Simulation summary

ordered CdSe0.6Te0.4 (Imm2), applied [100]–[001] shear of +2.25% / bond-order (force field) / energy difference ΔE with respect to the unstrained lattice 1.113 meV/atom / shear stress component 0.537 GPa
ordered InSe0.75S0.25 (P3m1) / rev-vdW-DF2 / calculated minimum direct energy gap 0.319 eV
ordered AgIn0.5Ga0.5S2 (I-4), applied [001]–[100] shear of +1.8% / PBE / avg. NN distance r_NN 2.402 Å / min. Ga–1NN distance 2.315 Å / distance from Ga to its farthest first-shell neighbor 2.321 Å
VReS2Te2 (P-6m2), biaxial ε_∥ = +1.5%, (0001) plane / PBE+D3(BJ) / D(E) averaged from about 0.2 eV below to about 0.2 eV above E_F 0.600 states/eV per atom / energy difference ΔE with respect to the unstrained lattice 4.730 meV/atom / mean in-plane stress (negative in compression) 2.664 GPa
Ag2NiSn (Pmmn) / PBEsol / E_f 0.00 eV per atom
AlCu (P4/mmm), biaxial ε_∥ = +2%, (110) plane / r²SCAN / lowest zone-center optical phonon frequency (negative if imaginary) 214.8 cm-1
NbTiSi4 (F222) / optB88-vdW / D(E) averaged from about 0.2 eV below to about 0.2 eV above E_F 0.260 states/eV per atom
ordered NaMnAs0.5Sb0.5 (P4mm), biaxial ε_∥ = -2.25%, (001) plane / PET-OMat-S (machine-learned potential) (remark: doubtful: it relaxed to a cell whose proportions differ from the given one's by over 8%) / energy difference ΔE with respect to the unstrained lattice 4.334 meV/atom / mean in-plane stress (negative in compression) -1.457 GPa
ordered Ti0.5Hf0.5O2 (F-43m), biaxial ε_∥ = +1%, (001) plane / PET-MAD-S 1.6 (machine-learned potential) / energy difference ΔE with respect to the unstrained lattice 0.715 meV/atom / mean in-plane stress (negative in compression) 0.429 GPa
InGa3Al3P7 (Cm) / PBEsol / lattice constant a 12.92 Å / b 3.897 Å / length of lattice vector c 11.71 Å / ρ_calc 3.521 g/cm^3 / avg. NN distance r_NN 2.369 Å / β angle of the conventional unit cell 95.78 deg
Ti2InC (P6_3/mmc), pressure: 9 GPa / PBEsol / D(E) averaged from about 0.2 eV below to about 0.2 eV above E_F 0.296 states/eV per atom
BiSbSeTe2, 2D sheet, +3% uniaxial strain along the shortest lattice vector, other dimensions fixed / PBEsol / energy difference ΔE with respect to the unstrained lattice 5.393 meV/atom / σ_2D (uniaxial, tensile positive) 1.843 N/m